[r2SCAN+rVV10] initially bare cubic TaN(100), after adsorbing 2.6 F per nm², 0.77 nm² cell (remark: from a provisional projection; the starting surface has a lower form): mean ICOHP per F–Ta bond, added F with 1 Ta neighbours = -6.43 eV, average F–Ta ICOBI of added F atoms coordinated to 1 Ta = 0.71